Computed values

optB88-vdW//rev-vdW-DF2 run on the reaction Ti(N(CH3)2)4* → Ti(N(CH3)2)3* + N(CH3)2* on Si-terminated C54-TiSi2(111) precovered with 13.2 H per nm², 1.82 nm² cell (remark: the same calculation in rev-vdW-DF2 missed its lab check on clean surfaces' barriers; the layer has a lower arrangement that the search missed; the surface itself rearranges; counts from the reactant's rearranged layer; the top may be too high, as its layer is in a higher form than the reactant's; the search may have missed a lower arrangement of the layer; may include a further rebuilding of the surface) finished: transition-state energy relative to that on the clean surface, both referenced to the gas phase = 1.49 eV
r2SCAN+rVV10//rev-vdW-DF2 run on reaction Ni(CH2CHCH2)(Cp)* → Ni(CH2CHCH2)* + (Cp)* on Si-terminated NiSi2(111) precovered with 15.6 Ni per nm², surface cell area 1.15 nm² (remark: the same calculation in rev-vdW-DF2 missed its lab check on clean surfaces' barriers; close to its periodic image, so may depend on the cell's size; it binds differently on the clean surface; the clean surface's value is doubtful) finished: transition-state energy relative to that on the clean surface, both referenced to the gas phase = -1.22 eV
rev-vdW-DF2 run on reaction AlH3(N(CH3)3)* → AlH3* + N(CH3)3* on Rh(111) precovered with 1.3 hfac per nm², 1.57 nm² cell, hfac: hexafluoroacetylacetonate (remark: this method missed its lab check on clean surfaces' barriers; the clean surface was searched harder than the layer; only an estimate, as no saddle converged; the clean surface's value is doubtful; the clean surface's cell may differ in width) finished: transition-state energy relative to that on the clean surface, both referenced to the gas phase = 0.60 eV
RPBE//rev-vdW-DF2 run on adsorbed Ru(acac)2(CO)2 → adsorbed Ru(acac)(CO)2 + adsorbed acac on Ru(0001) pre-covered by H at 5.0 nm⁻², 1.59 nm² cell, acac: acetylacetonate (remark: the search may have missed a lower arrangement of the layer; DFT didn't follow the whole path; the clean surface's value is doubtful) finished: transition-state energy relative to that on the clean surface, both referenced to the gas phase = 0.21 eV
optB88-vdW//rev-vdW-DF2 run on reaction NiCp2* → Ni(Cp)* + (Cp)* on Ni/Si-terminated NiSi(111) precovered with 5.2 CH3 per nm², surface cell area 1.54 nm² (remark: the same calculation in rev-vdW-DF2 missed its lab check on clean surfaces' barriers; a lower path, on which other bonds change too, may exist; DFT didn't follow the whole path; the saddle is mainly another motion than the bond's breaking; the clean surface's value is doubtful) finished: transition-state energy relative to that on the clean surface, both referenced to the gas phase = 1.78 eV
r2SCAN+rVV10//rev-vdW-DF2 run on CH3OH* dissociation to CH3O* + H* on C6H6/Mo(110) with 1.7 C6H6 species/nm², surface cell area 1.75 nm² (remark: the same calculation in rev-vdW-DF2 missed its lab check on clean surfaces' barriers; the clean surface's cell may differ in width) finished: transition-state energy relative to that on the clean surface, both referenced to the gas phase = 0.16 eV
rev-vdW-DF2 run on HCOOH* → CHOH* + O* on acac-precovered Ir(211) (1.6 acac/nm²), 1.82 nm² cell, acac: acetylacetonate (remark: this method missed its lab check on clean surfaces' barriers; the layer has a lower arrangement that the search missed; counts from the reactant's rearranged layer; the top may be too high, as its layer is in a higher form than the reactant's; the search may have missed a lower arrangement of the layer; the clean surface's cell may differ in width) finished: transition-state energy relative to that on the clean surface, both referenced to the gas phase = 0.19 eV
optB88-vdW//rev-vdW-DF2 run on WOCl4(a) → WCl4(a) + O(a) on Si-terminated t-WSi2(112) predosed to a coverage of 18.5 W atoms/nm², surface cell area 1.24 nm² (remark: the same calculation in rev-vdW-DF2 missed its lab check on clean surfaces' barriers; the barrier may be far too high, as the path may not begin at the reactant's lowest pose; the saddle has no imaginary mode on a rigid slab; the layer is metastable; the clean surface was searched harder than the layer; the clean surface's value is doubtful; further bonds break past the saddle) finished: transition-state energy relative to that on the clean surface, both referenced to the gas phase = -5.29 eV
rev-vdW-DF2 run on reaction MoH2Cp2* → MoH2(Cp)* + (Cp)* on Si-terminated tetragonal MoSi2(112) precovered with 19.4 Mo per nm², surface cell area 1.65 nm² (remark: this method missed its lab check on clean surfaces' barriers; the surface itself rearranges; the clean surface's value is doubtful; DFT didn't follow the whole path) finished: transition-state energy relative to that on the clean surface, both referenced to the gas phase = -3.84 eV
optB88-vdW//rev-vdW-DF2 run on adsorbed AlH(CH3)2 → adsorbed Al(CH3)2 + adsorbed H on Al/Ni-terminated NiAl(110) bearing 2.4 acac ligands per nm², 1.64 nm² cell, acac: acetylacetonate (remark: the same calculation in rev-vdW-DF2 missed its lab check on clean surfaces' barriers; the clean surface's cell may differ in width) finished: transition-state energy relative to that on the clean surface, both referenced to the gas phase = 0.04 eV
r2SCAN+rVV10//rev-vdW-DF2 run on MoBr(ads) → Mo(ads) + Br(ads) on Mo3Si(110) (Si termination) with 14.8 Si nm⁻² preadsorbed, surface cell area 1.35 nm² (remark: the same calculation in rev-vdW-DF2 missed its lab check on clean surfaces' barriers; the layer has a lower arrangement that the search missed; the surface itself rearranges; the layer rearranges into a higher form than its reference, and a lower one may exist; the top lies below the separated reactants or products) finished: transition-state energy relative to that on the clean surface, both referenced to the gas phase = -0.88 eV
optB88-vdW//rev-vdW-DF2 run on reaction Co(EtCp)2* → Co(cyclo[C(CHCH3)CHCHCHCH])(EtCp)* + H* on Si-terminated CoSi2(111) precovered with 16.1 Si per nm², surface cell area 1.49 nm² (remark: the same calculation in rev-vdW-DF2 missed its lab check on clean surfaces' barriers; it binds differently on the clean surface) finished: transition-state energy relative to that on the clean surface, both referenced to the gas phase = -0.04 eV